DFT results

Formula, Symmetry, Functional, Minimum first-shell coordination distance d_min of Ru [Å], First-shell Ru bond distance (max.) [Å]
MoRu2, C2/m, r²SCAN, 2.620, 2.785
Co1 Ru5 Sn6, C2/m, GGA-PBEsol, 2.622, 2.868
ruthenium tetroxide, C2/c, r2SCAN+D3(BJ), 1.688, 1.689
CrRu2Ir6, C2/m, r²SCAN, 2.605, 2.731
Co5 Mo1 Ru1 W1, C2, r²SCAN, 2.490, 2.651